Simulation summary

Formula & Symmetry & Case & Functional & Remark & Nearest-neighbour Ar–Se distance, charge state 0 [Å] \\
\hline
γ-InSe & R3m & interstitial Ar & DD-RSH-CAM & this charge state isn't settled & 2.95 \\